r2SCAN on r2SCAN+rVV10 geometries run on clean c-TaN(100) with a distorted structure, intact adsorbed EtSH, 0.65 nm⁻² coverage (remark: the thin slab distorts; the surface is metastable, as it has a lower form) finished: work function with the adsorbate = 2.83 eV
r2SCAN ΔSCF on r2SCAN+rVV10 geometries run on adsorbate-free Mo (110) facet, surface Mo atom (bonded to 10 Mo, and to O of the adsorbate; 0.2 Å above the adsorbate-free surface's top heavy atom; one of 2 alike) beside intact adsorbed Mo(CO)6, 0.89 nm⁻² coverage (remark: its lab check passed, but had no case like this; partly dissociated, with a bond stretched by over 18%) finished: core-level Mo 3d5/2 binding energy (from the Fermi level, calibrated to one measured line) = 227.81 eV, core-level Mo 3d5/2 binding-energy shift (relative to the substrate's own line) = -0.09 eV, initial-state part of the Mo 3d5/2 shift (relative to the substrate's own line) = 0.07 eV, final-state (screening) part of the Mo 3d5/2 shift (relative to the substrate's own line) = -0.16 eV
PBE0-D3(BJ)/SMD//B3LYP-D4 with 12 explicit outer waters run on reaction between neutral CH4N2O and the [Cu(H2O)4]⁺ cation in water that yields [Cu(CH4N2O)(H2O)2]⁺ and releases 2 H2O, ligand, in any protonation state: urea (remark: the same calculation in ωB97M-V/SMD missed its lab check; the method's mean absolute error on like measurements is 2.2 log units) finished: log10 of the binding constant at 25 °C = 0.9
r2SCAN+rVV10//rev-vdW-DF2 run on reaction RuCl4(g) + Si2H6(g) → Ru(s) + 2 SiCl2(g) + 3 H2(g) (remark: this method missed its lab check, putting depositions too far uphill) finished: electronic reaction energy = -1.81 eV, reaction free energy with each gas at 1 bar (200 °C) = -3.74 eV, reaction free energy with each gas at 1 bar (300 °C) = -4.10 eV, reaction free energy with each gas at 1 bar (400 °C) = -4.46 eV
PBEsol on r2SCAN geometries run on cadmium telluride (F-43m), Sc substituting for Cd at the (111) coherent twin boundary, twinned by rotation, not reflection, net charge +1 (remark: not checked against measurements) finished: segregation energy (on the site nearest the fault plane, negative if bound, from the side of the polar fault on which the guest's energy is lower) = -0.017 eV
transition-state theory on HSE06-D3(BJ)//r2SCAN+rVV10 run on amorphous Si2N2O substrate exposing 1.7 NH2, 3.4 OH and 3.4 NH sites per square nanometer, reaction Ge2H6 → Ge2H5* + H* (with the H going to the surface's N or O, opening one of the surface's Si-N bonds), in-plane cell area 1.18 nm², pressure of the gas 10 Pa (remark: r2SCAN+rVV10 missed its lab check on sticking probabilities; an unconfirmed saddle; its edge-sharing tetrahedra may be unusually reactive; one patch of a glass that a learned potential made; the product can fall back, so it assumes a further step that takes 1 s; the saddle may be that of another motion; the slab has a lower form; with estimated vibrations) finished: log10 of the net rate per site in s⁻¹, ignoring competing reactions (150 °C) = -13.2, log10 of the net rate per site in s⁻¹, ignoring competing reactions (250 °C) = -12.7, log10 of the net rate per site in s⁻¹, ignoring competing reactions (350 °C) = -12.7, log10 of the net rate per site in s⁻¹, ignoring competing reactions (450 °C) = -12.7
RPBE ΔSCF on r2SCAN+rVV10 geometries run on pristine CoSi2(111) terminated by a complete Si–Co–Si triple layer, Cl atom (bonded to Ta; Cl-Ta 2.36 Å) of intact adsorbed TaCl5, 0.91 nm⁻² coverage (remark: its lab check passed, but had no case like this; at best metastable, as a reacted form is lower; a charge-transfer final state, so the main line may lie higher) finished: core-level Cl 2p3/2 binding energy (from the Fermi level, calibrated to one measured line) = 197.81 eV
optB88-vdW//rev-vdW-DF2 run on the reaction Si3H8* + Br* → SiH3SiH2SiH2* + HBr* on Si-terminated C49-TiSi2(021) (axes a < c < b) (remark: not checked against measurements; an adsorbate has partly split) finished: reaction energy (each species adsorbed separately) = 0.87 eV
r2SCAN-D4//PBE0-D3(BJ) run on the gas-phase reaction Pt(MeCp)HMe2 → Pt(MeCp)Me + CH4 (remark: not checked against measurements; the saddle lies below the separated products) finished: activation enthalpy at 298 K (one step) = 76.6 kJ/mol
harmonic transition-state theory on rev-vdW-DF2 run on SiOC(CH3)(CHC(CH3)(O))_ad → acac_ad + Si_ad on iridium (211), acac: acetylacetonate (remark: this method missed its lab check on barriers; a much lower path may exist; an earlier saddle may be higher; no saddle, and the path may rise further) finished: log10 of the forward rate constant in s⁻¹ (200 °C) = -0.3, log10 of the forward rate constant in s⁻¹ (300 °C) = 2.1, log10 of the forward rate constant in s⁻¹ (400 °C) = 3.8, log10 of the backward rate constant in s⁻¹ (300 °C, per site at unit coverages) = 2.7
r2SCAN+rVV10 run on fluorinated monoclinic HfO2(001), with 7.6 bridging F per nm² (remark: one of several forms of this termination; the surface is metastable, as it has a lower form; a thin slab's edges, which may be those of its other face) finished: valence band maximum relative to the vacuum level = -8.08 eV, conduction band minimum relative to the vacuum level = -3.29 eV
ωB97M-V/SMD//B3LYP-D4 with no outer waters run on the aqueous conversion of [Sn(C2H8NO)(OH)(H2O)3]²⁺ (roughly square pyramidal, singlet, ligand bound by 1 alcohol OH, protonated at amine N and coordinated alcohol O) to [Sn(C2H8NO)(OH)(H2O)2]²⁺ (seesaw, singlet, ligand bound by 1 alcohol OH, protonated at amine N and coordinated alcohol O), balanced by liquid water; ligand, in any protonation state: ethanolamine (remark: not checked against measurements) finished: standard Gibbs energy change at 25 °C = -0.7 kJ/mol